{"formula": "TiSe2O6", "sg": "P2_1/c, monoclinic", "case": "+3% equibiaxial strain in (100), other strain components zero", "xc": "SevenNet-0 (machine-learned potential)", "E_strain [meV/atom]": 6.093, "mean biaxial stress (tension positive) [GPa]": 1.999}
{"formula": "TiSiO4", "sg": "Pmma", "case": "+0.75% biaxial strain in the (001) plane", "xc": "rigid-ion Morse (force field)", "E_strain [meV/atom]": 0.643, "mean biaxial stress (tension positive) [GPa]": 0.690}
{"formula": "PtNiCu2", "sg": "C2/m, monoclinic", "case": "+3% equibiaxial strain in (010), other strain components zero", "xc": "PBE", "remark": "doubtful", "E_strain [meV/atom]": 27.17}
{"formula": "Hf2TiSe6", "case": "sheet, +1% uniaxial strain along a shortest lattice vector", "xc": "PET-OMat-S (machine-learned potential)", "E_strain [meV/atom]": 0.759, "2D uniaxial stress σ (positive in tension) [N/m]": 0.614}
{"formula": "CoFe", "sg": "Pmm2, orthorhombic", "case": "-1% (001) biaxial strain", "xc": "MACE-MPA-0 (machine-learned potential)", "E_strain [meV/atom]": 2.906, "mean biaxial stress (tension positive) [GPa]": -4.091}
{"formula": "zincblende gallium nitride", "case": "+2% (001) biaxial strain", "xc": "PBEsol", "E_strain [meV/atom]": 6.990, "mean biaxial stress (tension positive) [GPa]": 4.801}
{"formula": "theta-tantalum nitride", "sg": "P-6m2, hexagonal", "case": "-2.4% (0001) biaxial strain", "xc": "MACE-MPA-0 (machine-learned potential)", "E_strain [meV/atom]": 32.12, "mean biaxial stress (tension positive) [GPa]": -20.19}
{"formula": "wurtzite indium arsenide", "sg": "P6_3mc, hexagonal", "case": "-1.2% (11-20) biaxial strain", "xc": "SevenNet-l3i5 (machine-learned potential)", "E_strain [meV/atom]": 2.199, "mean biaxial stress (tension positive) [GPa]": -0.994}
{"formula": "Pb2SSe", "sg": "R-3m", "case": "+1.5% biaxial strain in the (0001) plane", "xc": "PBE", "E_strain [meV/atom]": 3.035, "mean biaxial stress (tension positive) [GPa]": 1.093}
{"formula": "K5RbS6", "sg": "Amm2, orthorhombic", "case": "-4.5% equibiaxial strain in (100), other strain components zero", "xc": "PBE+D3", "E_strain [meV/atom]": 23.68, "mean biaxial stress (tension positive) [GPa]": -2.977}
{"formula": "BiTe (bismuth monotelluride)", "sg": "P-3m1, trigonal", "case": "-1% (0001) biaxial strain", "xc": "PET-MAD-S 1.6+D3(BJ) (machine-learned potential)", "E_strain [meV/atom]": 1.089, "mean biaxial stress (tension positive) [GPa]": -0.500}
{"formula": "CuInP2Se6 (CIPSe)", "sg": "P-31c, trigonal", "case": "+0.75% (0001) biaxial strain", "xc": "PBE+D3(BJ)", "E_strain [meV/atom]": 0.885, "mean biaxial stress (tension positive) [GPa]": 0.877}
{"formula": "ordered Sn0.25Ge0.125Si0.625", "sg": "Cm, monoclinic", "case": "[100] axis strained uniaxially by +1%", "xc": "GFN1-xTB (tight binding)", "E_strain [meV/atom]": 0.616, "applied uniaxial stress (σ > 0 for tension) [GPa]": 0.822}
{"formula": "Bi2Sb2Se3Te3", "sg": "Pm, monoclinic", "case": "-1.5% (001) biaxial strain", "xc": "PBE+D3(BJ)", "E_strain [meV/atom]": 3.117, "mean biaxial stress (tension positive) [GPa]": -1.117}
{"formula": "ordered Hf0.25Zr0.75O2", "sg": "Pmm2, orthorhombic", "case": "+3% equibiaxial strain in (010), other strain components zero", "xc": "PBEsol", "E_strain [meV/atom]": 24.02, "mean biaxial stress (tension positive) [GPa]": 10.39}
{"formula": "ordered In0.5Ga0.5N", "sg": "P3m1, trigonal", "case": "[11-20] axis strained uniaxially by +2%", "xc": "PBE", "E_strain [meV/atom]": 3.064, "applied uniaxial stress (σ > 0 for tension) [GPa]": 3.569}
{"formula": "Ge5Si3", "sg": "Pmm2", "case": "+1.5% uniaxial strain along [100]", "xc": "PBEsol", "E_strain [meV/atom]": 2.059, "applied uniaxial stress (σ > 0 for tension) [GPa]": 2.007}
{"formula": "CaPb2Zr3O9", "sg": "P4mm, tetragonal", "case": "-1% (001) biaxial strain", "xc": "PET-MAD-S 1.6 (machine-learned potential)", "E_strain [meV/atom]": 1.983, "mean biaxial stress (tension positive) [GPa]": -2.153}
{"formula": "PbSi5N8", "sg": "R-3m, rhombohedral", "case": "+4.5% equibiaxial strain in (0001), other strain components zero", "xc": "PET-OMat-S (machine-learned potential)", "E_strain [meV/atom]": 68.58, "mean biaxial stress (tension positive) [GPa]": 23.01}
{"formula": "AlCu", "sg": "P-1, triclinic", "case": "[001] axis strained uniaxially by +1%", "xc": "EAM (force field)", "E_strain [meV/atom]": 0.835, "applied uniaxial stress (σ > 0 for tension) [GPa]": 1.949}
{"formula": "Ga4TeSeS2", "case": "isolated sheet, under an in-plane biaxial strain of +4%", "xc": "PET-MAD-S 1.6 (machine-learned potential)", "E_strain [meV/atom]": 25.80, "average in-plane stress (tensile positive) [N/m]": 3.091}
{"formula": "Cd3Hg3S4Se2", "sg": "Cm", "case": "+1.6% uniaxial strain along [100], other dimensions held", "xc": "SevenNet-0 (machine-learned potential)", "E_strain [meV/atom]": 1.473, "applied uniaxial stress (σ > 0 for tension) [GPa]": 1.053}
{"formula": "ordered BiTe0.5Se0.5", "sg": "P3m1, trigonal", "case": "+1.5% (0001) biaxial strain", "xc": "revPBE+D3(BJ)", "E_strain [meV/atom]": 2.959, "mean biaxial stress (tension positive) [GPa]": 1.023}
{"formula": "MgZn3O4", "sg": "I-42m", "case": "+1.2% biaxial strain in the (001) plane", "xc": "rigid-ion Morse (force field)", "E_strain [meV/atom]": 0.722, "mean biaxial stress (tension positive) [GPa]": 0.791}